Computed values

DFT-LDA predicts that a neutral Ga-site vacancy (V_Ga) (site 6 of 6) in ordered GaP0.5As0.5 (Pm) (vs. pure elements, 24 atoms/cell) (remark: doubtful: it includes the strain energy of another functional's geometry) has a formation energy E_f of 3.92 eV.

r²SCAN+rVV10 gives a free-standing 2D crystal of SeTeW (Imm2) (1-layer) an ionization potential of 5.00 eV.

PET-MAD-S 1.6 (machine-learned potential) predicts that CNNbTa (Cm) has an enthalpy of formation of -0.92 eV per atom.

GGA-PBEsol gives a neutral Ge vacancy (site 2 of 4) in W5Ge4Si6 (P1) (30-atom cell, from the pure elements) a formation energy E_f of 1.93 eV.

GGA-PBE predicts that In substituting for Pb in PbTiO3 (Cmm2) (under +1% of biaxial strain in the (110) plane, 25% In) has an a-axis lattice constant of 5.400 Å, a b lattice parameter of 5.481 Å, a c lattice constant of 4.802 Å, an average distance from the impurity site to the 4 nearest atoms of 2.297 Å and a per-atom volume change ΔV/V_0 of -0.269 %.

GGA-PBE gives the (110) surface of HfTiN2 (P4/mmm) (4.4 Å film) a N(E) within ~0.2 eV of E_F of 0.520 states/eV per atom.

EAM (force field) gives Ni2Cu3 (Immm) (remark: without LO-TO splitting) a highest phonon wavenumber at q = 0 (without LO–TO splitting) of 258 1/cm.

GGA-PBEsol gives the (100) surface of LaSi2TaO8 (I-4m2) (10.3 Å film) a computed band gap of 3.03 eV.